Computed values

At the r2SCAN level, an O atom (of a hydroxyl; neighbours Ga at 1.91 Å (which has 5 O), In at 2.31 Å (3 O); H at 0.967 Å; 0.97 Å from the defect) at interstitial H (charge -1; as a hydroxyl; nearest metals Ga at 2.4 Å, In at 2.6 Å, Ga at 2.7 Å, Ga at 2.9 Å and Zn at 3.1 Å) in a-InGaZnO4 (cooling rate 3 K/ps) (remark: such values missed their lab check; a learned potential made the glass; metals trap two of the electrons, and in HSE06 such forms are almost never as stable as charge +1; the sign means little, as η is near 1) shows a C_Q (e²qQ/h) of ¹⁷O of -7.13 MHz and an asymmetry parameter η of the electric field gradient tensor of 0.96.
At the LAK on r2SCAN geometries level, an O atom (bonded to 2 In, 1 Ga and 1 Zn at 1.87 to 2.63 Å) in amorphous 2:1:1 indium-gallium-zinc oxide (defect-free, quenched sample 4) (remark: such values missed their lab check; a learned potential made the glass; the sign means little, as η is near 1) shows a C_Q (e²qQ/h) of ¹⁷O of 3.75 MHz.